{"formula": "[Ru(C6H5N3)(OH)(H2O)4]2+ cation in aqueous media", "case": "octahedral, doublet, ligand bound by 1 ring N, protonated at ring N; ligand, in any protonation state: benzotriazole", "xc": "ωB97M-V/SMD//B3LYP-D4 with no outer waters", "IAO partial charge of Ru [e]": 1.31, "intrinsic atomic orbital charge on the benzotriazole ligand [e]": 0.30, "average H2O ligand charge (IAO) [e]": 0.21, "IAO charge on the hydroxide ligand [e]": -0.44, "IAO charge on the most positive H [e]": 0.451, "spin population on Ru": 0.84}